Calculated properties

According to r2SCAN on r2SCAN+rVV10 geometries, an N atom (bonded to 2 C and Ta; N-C 1.45 Å, N-Ta 1.98 Å) of intact adsorbed Ta(NMe2)5 on bare C54-TiSi2(001) (coverage 0.64 per nm²) (remark: the thin slab distorts; the surface is metastable, as it has a lower form; at best metastable, as a reacted form is lower) has a Bader charge on N in the ground state of -1.28 e.
At the r2SCAN on r2SCAN+rVV10 geometries level, an N atom (in C12H35HfN4; bonded to H, 2 C and Hf; donating an H bond to O; one of 3 alike) of reacted Hf(NEtMe)4 (turned into C12H35HfN4 (with H3 from the slab, on O)) on O-terminated TiN(111) (1 ML of O on the sites of the next N layer, with H on one third of the O atoms) (0.62 nm⁻² coverage) (remark: an idealized termination; other products may be lower; the hole is probably overscreened in this small cell) shows a Bader charge on N in the core-hole state, including the charge of the hole of -1.23 e and a screening electrons gained by the adsorbate with the core hole (Bader count, which overstates charge transfer) of 0.54.
According to r2SCAN on r2SCAN+rVV10 geometries, a surface N atom (bonded to 2 H and Si, and to Si of the adsorbate; donating an H bond to I, donating an H bond to N; level with the adsorbate-free surface's top heavy atom) beside reacted SiH2I2 (split into H2ISi (on N) and I (with no bond to the surface)) on NH2/H-terminated Si(100)-(2×1) (one of each per dimer, all NH2 on the same side of the dimer row) (0.85 nm⁻² coverage) (remark: other products may be lower) has a Bader charge on N in the ground state of -1.83 e and a Bader charge on N in the core-hole state, including the charge of the hole of -1.61 e.
At the r2SCAN on r2SCAN+rVV10 geometries level, an N atom (in C16H41HfN4, which has no bond to the surface; bonded to H, 2 C and Hf) of reacted Hf(NEt2)4 (turned into C16H41HfN4 (with H from the slab, with no bond to the surface)) on ruthenium (0001) bearing a complete H adlayer in the fcc positions (0.63 nm⁻² coverage) (remark: other products may be lower; the hole is probably overscreened in this small cell) shows a Bader charge on N in the core-hole state, including the charge of the hole of -1.24 e and a screening electrons gained by the adsorbate with the core hole (Bader count, which overstates charge transfer) of 0.34.
At the r2SCAN on r2SCAN+rVV10 geometries level, an N atom (in C6H18N3Zr; bonded to 2 C and Zr; one of 2 alike) of the adsorbed product of the step O-Zr(NEtMe)3* + NH3 → O-Zr(NH2)(NEtMe)2* + HNEtMe (earlier: Zr(NEtMe)4 binds at O-H and loses NEtMe as HNEtMe) on (101) surface of α-cristobalite SiO2 with a single-silanol density of 4.9 nm⁻² (0.61 nm⁻² coverage) (remark: the product may have lower forms) shows a Bader charge on N in the ground state of -1.29 e, a Bader charge on N in the core-hole state, including the charge of the hole of -1.21 e, a screening electrons gained by the adsorbate with the core hole (Bader count, which overstates charge transfer) of 0.12 and a spread of the N 1s initial-state shifts across like atoms (highest minus lowest) of 0.08 eV.
According to r2SCAN, Hf on Si's site next to P on Si's site in β-Si3N4 (space group P63/m) (charge +1) has a Bader charge on a single N atom at 0.9 Å from the defect centre of -2.10 e, a Bader charge on a single N atom at 2.2 Å from the defect centre of -2.11 e, an average Bader charge of 2 N atoms 2.4 Å from the defect center of -2.24 e, a Bader charge on a single Si atom at 2.6 Å from the defect centre of 3.09 e, a Bader charge on a single N atom at 3.0 Å from the defect centre of -2.26 e and an average Bader charge of 2 N atoms 3.1 Å from the defect center of -2.11 e.
At the r2SCAN on r2SCAN+rVV10 geometries level, a surface N atom (bonded to 3 Al, and to N of the adsorbate; 0.1 Å below the adsorbate-free surface's top heavy atom) beside intact adsorbed N2O on clean (10-10) surface of AlN (1.08 nm⁻² coverage) shows a Bader charge on N in the ground state of -1.56 e and a Bader charge on N in the core-hole state, including the charge of the hole of -1.24 e.
At the r2SCAN on r2SCAN+rVV10 geometries level, an N atom (bonded to 2 H and C, and to Cu of the surface) of intact adsorbed (3-aminopropyl)triethoxysilane on clean (111) surface of copper (0.67 nm⁻² coverage) shows a Bader charge on N in the ground state of -1.19 e, a Bader charge on N in the core-hole state, including the charge of the hole of -1.28 e and a screening electrons gained by the adsorbate with the core hole (Bader count, which overstates charge transfer) of 0.43.
According to r2SCAN, the V_B–Si_B pair in cubic BN (space group F-43m, no. 216) (charge -2, atom: N with 2 B at 1.46 Å and 1 Si at 1.61 Å, 1.6 Å from the defect) has a ground-state Bader charge of N of -2.24 e and a Bader charge difference Δq of N (defective minus pristine crystal) of -0.05 e.
At the r2SCAN on r2SCAN+rVV10 geometries level, an N atom (in C4H13N2Si; bonded to 2 C and Si, and to Ge of the surface) of the adsorbed product of the step SiH(NMe2)3 → SiH(NMe2)2* + NMe2* on clean Ge(100)-p(2×2) surface with asymmetric dimers (0.78 nm⁻² coverage) (remark: the product may have lower forms) shows a Bader charge on N in the ground state of -1.45 e, a Bader charge on N in the core-hole state, including the charge of the hole of -1.31 e and a screening electrons gained by the adsorbate with the core hole (Bader count, which overstates charge transfer) of 0.41.
According to r2SCAN on r2SCAN+rVV10 geometries, a surface N atom (bonded to 3 Ga, and to Al of the adsorbate; 0.1 Å above the adsorbate-free surface's top heavy atom) beside intact adsorbed AlMe2(OiPr) on clean (10-10) surface of GaN (1.01 nm⁻² coverage) (remark: at best metastable, as a reacted form is lower) has a Bader charge on N in the ground state of -1.74 e and a Bader charge on N in the core-hole state, including the charge of the hole of -1.43 e.
According to r2SCAN on r2SCAN+rVV10 geometries, a surface N atom (bonded to 3 H and Hf; 1.0 Å above the adsorbate-free surface's top heavy atom) beside reacted HF (split into F (on Hf) and H (on N)) on aminated m-HfO2(001) surface with bridging NH2 and bridging OH coverages of 3.8 and 3.8 nm⁻², respectively (0.95 nm⁻² coverage) (remark: the surface is metastable, as it has a lower form; other products may be lower) has a Bader charge on N in the ground state of -1.27 e and a Bader charge on N in the core-hole state, including the charge of the hole of -1.33 e.